reaction Ru(PhEt)(chd)* → Ru(chd)* + PhEt* on Ru(10-15) precovered with 5.9 CO per nm², 1.69 nm² cell, PhEt: ethylbenzene, chd: 1,3-cyclohexadiene | optB88-vdW//rev-vdW-DF2 (remark: the same calculation in rev-vdW-DF2 missed its lab check on clean surfaces' barriers) | energy of the transition state relative to the gas-phase reactant: -4.23 eV
loss of one H atom from adsorbed IrH(PF<sub>3</sub>)<sub>4</sub> to the Ir(111) surface, leaving Ir(PF<sub>3</sub>)<sub>4</sub>* and H*, at a CO precoverage of 5.6 per nm², simulation cell of 1.61 nm² in the surface plane | optB88-vdW//rev-vdW-DF2 (remark: the same calculation in rev-vdW-DF2 missed its lab check on clean surfaces' barriers; the barrier may be too high, as the path starts above the reactants' lowest state) | energy of the transition state relative to the gas-phase reactant: 0.35 eV
the reaction MoF5* → MoF4* + F* on Mo(110) precovered with 10.7 NH per nm², 1.12 nm² cell | optB88-vdW//rev-vdW-DF2 (remark: the same calculation in rev-vdW-DF2 missed its lab check on clean surfaces' barriers; the barrier may be too high, as the path starts above the reactants' lowest state; the saddle has no imaginary mode on a rigid slab; the layer rearranges into a higher form than its reference, and a lower one may exist) | energy of the transition state relative to the gas-phase reactant: -2.08 eV | energy of the transition state less that on the clean surface, both relative to the gas: 1.92 eV
adsorbed SiH<sub>2</sub>I<sub>2</sub> → adsorbed SiHI<sub>2</sub> + adsorbed H on Co/Si-terminated CoSi(100) bearing 3.2 Me-amd ligands per nm², 1.56 nm² cell, Me-amd: N,N'-dimethylacetamidinate | rev-vdW-DF2 (remark: this method missed its lab check on clean surfaces' barriers; the layer has a lower arrangement that the search missed; the barrier may be too low, as DFT didn't follow the whole path; any barrier to entering the layer is left out) | energy of the transition state relative to the gas-phase reactant: -0.08 eV
reaction Ni(CH2CHCH2)(Cp)* → Ni(Cp)* + CH2CHCH2* on Ni/Si-terminated NiSi(111) precovered with 4.3 I per nm², simulation cell of 1.16 nm² in the surface plane | r2SCAN+rVV10//rev-vdW-DF2 (remark: the same calculation in rev-vdW-DF2 missed its lab check on clean surfaces' barriers; the layer rearranges into a higher form than its reference, and a lower one may exist; any barrier to entering the layer is left out) | energy of the transition state relative to the gas-phase reactant: 0.04 eV
reaction Rh(MeCp)(chd)* → Rh(chd)* + (MeCp)* on Rh(111) precovered with 10.2 H per nm², 1.57 nm² cell, chd: 1,3-cyclohexadiene | rev-vdW-DF2 (remark: this method missed its lab check on clean surfaces' barriers; the path may rise further; any barrier to entering the layer is left out; only an estimate, as no saddle converged) | energy of the transition state relative to the gas-phase reactant: -0.69 eV
reaction Ni(CO)4* → Ni(CO)3* + CO* on Ni-terminated δ-Ni2Si(100) (axes b < a < c) precovered with 7.6 H per nm², simulation cell of 1.05 nm² in the surface plane | optB88-vdW//rev-vdW-DF2 (remark: the same calculation in rev-vdW-DF2 missed its lab check on clean surfaces' barriers; the barrier may be too high, as the path starts above the reactants' lowest state; the layer rearranges into a higher form than its reference, and a lower one may exist) | energy of the transition state relative to the gas-phase reactant: -1.40 eV
reaction Co(tmeda)Cl2* → Co(tmeda)Cl* + Cl* on Si-terminated CoSi2(111) precovered with 6.1 Co per nm², 1.49 nm² cell, tmeda: tetramethylethylenediamine | rev-vdW-DF2 (remark: this method missed its lab check on clean surfaces' barriers; the saddle has no imaginary mode on a rigid slab) | energy of the transition state relative to the gas-phase reactant: -2.57 eV
the reaction CH4* → CH3* + H* on Al-terminated Al3Ti(110) precovered with 8.6 CH3 per nm², 1.4 nm² cell | rev-vdW-DF2 (remark: this method missed its lab check on clean surfaces' barriers; the layer has a lower arrangement that the search missed; the surface itself rearranges; counts from the reactant's rearranged layer; the top may be too high, as its layer is in a higher form than the reactant's; the layer is metastable) | energy of the transition state relative to the gas-phase reactant: 2.61 eV | energy of the transition state less that on the clean surface, both relative to the gas: 1.07 eV
surface reaction SiH<sub>2</sub>I<sub>2</sub>_ad → SiHI<sub>2</sub>_ad + H_ad on Si-terminated MoSi<sub>2</sub>(112) (tetragonal phase) in the presence of 5.6 coadsorbed I per nm², simulation cell of 1.24 nm² in the surface plane | optB88-vdW//rev-vdW-DF2 (remark: the same calculation in rev-vdW-DF2 missed its lab check on clean surfaces' barriers; the barrier may be far too high, as the path may not begin at the reactant's lowest pose; the surface itself rearranges; the layer rearranges into a higher form than its reference, and a lower one may exist; the search may have missed a lower arrangement of the layer) | energy of the transition state relative to the gas-phase reactant: 0.97 eV
the reaction Ru(chd)(CO)3* → Ru(CO)3* + chd* on Al-terminated RuAl(100) precovered with 1.9 CH3CH(CH2)CH3 per nm², 1.61 nm² cell, chd: 1,3-cyclohexadiene | rev-vdW-DF2 (remark: this method missed its lab check on clean surfaces' barriers; a lower path may have been missed; any barrier to entering the layer is left out; DFT didn't follow the whole path) | energy of the transition state relative to the gas-phase reactant: -0.82 eV
reaction Cu(P(CH3)3)(acac)* → Cu(CH3C(O)CHC(CH2)O)(P(CH3)3)* + H* on Al-terminated θ-CuAl2(001) precovered with 21.9 Cu per nm², 1.83 nm² cell, acac: acetylacetonate | rev-vdW-DF2 (remark: this method missed its lab check on clean surfaces' barriers; the surface itself rearranges; counts from the reactant's rearranged layer; the top may be too high, as its layer is in a higher form than the reactant's; the layer is metastable) | energy of the transition state relative to the gas-phase reactant: -1.76 eV